Ca4PdIn (space group C2/c), (100) surface, 8.5 Å film | hybrid DFT (HSE06) | work function Φ: 2.52 eV
Pd2Au2Al (space group I4/mmm), Zn_Al center, substitution level 1/5 | r2SCAN+D3(BJ) | substitution energy: 0.82 eV
PdCo3SiGe3 (space group Cm), In_Pd center, substitution level 1/4 | PET-OMat-S (machine-learned potential) | substitution energy: 1.92 eV
orthorhombic AIS (100) surface, 7.0 Å thick layer | vdW-DF2 | electron affinity χ: 5.04 eV